Calculations on Pb at the Ti position in TiSrF5 (space group No. 15) (substituted fraction x = 1/4) with GGA-PBEsol yield a net spin moment of the cell of 2 μB and a largest spin moment on one atom of 0.656 μB.

Calculations on Au at the Co position (next to 4 Co, 4 Pd and 4 Pt) in Pd2Pt3Co5 (space group No. 123) (with 10% gold) with r2SCAN+rVV10 yield a net spin moment of the cell of 22.18 μB.

Calculations on the neutral Pb self-interstitial in VPbO3Cl (space group No. 62) (48-atom supercell) with TM yield a net spin moment of the cell of 2 μB and a largest spin moment on one atom of 0.851 μB.

With ωB97X, we obtain for Pd at the Si position in chalcopyrite magnesium silicon arsenide (substituted fraction x = 1/16) a net spin moment of the cell of 2 μB and a largest spin moment on one atom of 0.398 μB.

With r²SCAN, we obtain for Bi at the Zr position in cubic zirconium vanadate (space group No. 205) (substituted fraction x = 1/4) a net spin moment of the cell of 1 μB and a largest spin moment on one atom of 0.169 μB.

With GGA-PBEsol, we obtain for Mn at the vanadium position in a sheet of VTe4 (substituted fraction x = 1/4) (remark: doubtful: the moment doesn't fit the electron count, so bands are partly filled on this k-mesh) a net spin moment of the cell of 2.424 μB and a largest spin moment on one atom of 1.101 μB.

With r²SCAN, we obtain for a neutral Cd-site vacancy (site 4 of 5) in ZnCd5STe5 (space group No. 156) (36-atom supercell) (remark: doubtful: the moment doesn't fit the electron count, so bands are partly filled on this k-mesh) a net spin moment of the cell of 0.720 μB and a largest spin moment on one atom of 0.070 μB.

With rVV10, we obtain for Sb at the Te position in Sr2TeI2 (space group No. 164) (substituted fraction x = 1/7) a net spin moment of the cell of 1 μB and a largest spin moment on one atom of 0.467 μB.

With GGA-PBEsol, we obtain for Mo substituting for V in NaZr2VF11 (space group C2/m) (1 in 4) a net spin moment of the cell of 11 μB and a largest spin moment on one atom of 2.287 μB.

Calculations on a neutral Br-site vacancy in PdRb2I2Br4 (space group No. 139) (36-atom supercell) with GGA-PBEsol yield a net spin moment of the cell of 1 μB and a largest spin moment on one atom of 0.373 μB.

With DD-r2SCANH, we obtain for Sn at the As position in ScBa2AsO6 (space group No. 225) (substituted fraction x = 1/4) (remark: doubtful) a net spin moment of the cell of 1 μB.

With r2SCAN+rVV10, we obtain for Cu at the B position in low-pressure magnesium boron nitride (substituted fraction x = 1/6) a net spin moment of the cell of 2 μB and a largest spin moment on one atom of 0.499 μB.

With DD-RSH-CAM, we obtain for Cd at the Ga position in NaCl-type gallium nitride (substituted fraction x = 1/27) (remark: doubtful) a net spin moment of the cell of 0.250 μB and a largest spin moment on one atom of 0.027 μB.

With TASK, we obtain for a neutral P-on-S antisite in Al2Cs2P2S (space group No. 12) (35-atom supercell) a net spin moment of the cell of 1 μB and a largest spin moment on one atom of 0.378 μB.

With GGA-PBEsol, we obtain for a neutral P-site vacancy (site 2 of 4) in Al3Ga3P4As2 (space group No. 8) (36-atom supercell) (remark: doubtful) a net spin moment of the cell of 0.182 μB and a largest spin moment on one atom of 0.014 μB.

With r2SCAN+rVV10, we obtain for Al substituting for Hg in Cs2CrHg2Br4 (space group I4/mmm) (1 in 8) a net spin moment of the cell of 17 μB and a largest spin moment on one atom of 3.879 μB.

With r²SCAN, we obtain for Cl substituting for O (site 1 of 2) in Rh2O3(II)-type Fe2O3 (space group Pbcn) (1 in 24) (remark: doubtful: the run may have ended in a false, metastable or unconverged electronic or spin state) a net spin moment of the cell of 63 μB.

Calculations on a neutral Rb vacancy in Rb2PbTe2 (space group Ibam) (30-atom cell) with DD-PBE0 yield a net spin moment of the cell of 1 μB and a largest spin moment on one atom of 0.148 μB.

With GGA-PBEsol, we obtain for Se substituting for Cl (site 1 of 3) in CsCaMnCl6 (space group C2) (1 in 18) a net spin moment of the cell of 11 μB and a largest spin moment on one atom of 3.649 μB.

With SOGGA, we obtain for N at the O position (site 1 of 3) in NbCsP2O8 (space group No. 12) (substituted fraction x = 1/24) a net spin moment of the cell of 1 μB and a largest spin moment on one atom of 0.431 μB.

Calculations on a neutral Zr-on-vanadium antisite in VZrO4F (space group No. 12) (28-atom supercell) with MS-B86bl yield a net spin moment of the cell of 1 μB and a largest spin moment on one atom of 0.390 μB.

With TASK, we obtain for Fe at the Ga position (site 2 of 3) in AlGa3In3As7 (space group No. 8) (substituted fraction x = 1/9) a net spin moment of the cell of 5 μB and a largest spin moment on one atom of 3.702 μB.

With HSE, we obtain for Fe at the Mn position in Co3MnSe4 (space group No. 215) (substituted fraction x = 1/4) (remark: doubtful) a net spin moment of the cell of 21 μB.

Calculations on Fe at the In position (site 5 of 6) in ordered InP0.625As0.375 (space group No. 8) (substituted fraction x = 1/16) with r2SCAN+rVV10 yield a net spin moment of the cell of 5 μB and a largest spin moment on one atom of 3.587 μB.